First-principles data

## near-interfacial C_i defect in the SiO2-on-4H-SiC(11-20) structure, 0.9 Å into the amorphous SiO2 from interface 1, bonded to 1 C + 1 O at charge +2, bonded to 1 O at charge -2
TASK results
remark: one site in one model; includes a wider rearrangement of the stack; the defect moves or rebonds away from this site; the same calculation in HSE06 missed its lab check
U_eff (q = +1): -0.88 eV

## gaseous B(vinyl)Cl2, name: dichloro(vinyl)borane
CCSD(T)//ωB97X-D3(BJ) results
remark: not checked against measurements
vertical ionization energy: 10.96 eV
adiabatic ionization potential: 10.35 eV
EA_vert: 0.28 eV
adiabatic electron affinity EA_ad: 0.63 eV
vertical electron detachment energy of the anion: 0.79 eV

## amorphous Si3N4 with 4.3 NH2 and 4.3 NH per nm², PH3 adsorbed, 1.16 nm² cell
HSE06-D3(BJ)//r²SCAN+rVV10 results
remark: not checked against measurements; one patch of a glass that a learned potential made; the slab has a lower form
molecular E_ads, negative for exothermic adsorption: -0.43 eV

## adsorbed MoO2Br2 + adsorbed H → adsorbed MoO2Br + adsorbed HBr on Si-terminated tetragonal MoSi2(112)
harmonic transition-state theory on r²SCAN+rVV10//rev-vdW-DF2 results
remark: the same calculation in rev-vdW-DF2 missed its lab check on barriers; the surface itself rearranges
log10 of the backward rate constant in site⁻¹ s⁻¹ at 300 °C and unit coverages: 6.9

## gas-phase dissociative ionization e⁻ + AlMe2(SMe) → AlMe(SMe) + CH3⁺ + 2 e⁻
r²SCAN-D4//ωB97X-D3(BJ) results
remark: not checked against measurements
thermodynamic threshold (T = 0 K): 13.36 eV

## Σ35 (513)[11-2] symmetric tilt grain boundary in CsCl-type NiAl
RPBE results
remark: not checked against measurements
specific grain boundary energy: 1.094 J/m²

## gas-phase dissociation AlH2(CF3)⁺ (rearranged) → AlH2 + CF3⁺
ωB97M-V//ωB97X-D3(BJ) results
remark: not checked against measurements
fragmentation energy at 0 K: 2.71 eV

## the gas-phase reaction YCp3(NH2Me) → YCp3 + MeNH2
a collision-limit estimate on ωB97M(2)//PBE0-D3(BJ) results
remark: not checked against measurements
log10 of the upper limit to the high-pressure-limit rate constant (s⁻¹) at 200 °C: 8.6
log10 of the upper limit to the high-pressure-limit rate constant (s⁻¹) at 300 °C: 10.1
log10 of the upper limit to the high-pressure-limit rate constant (s⁻¹) at 400 °C: 11.2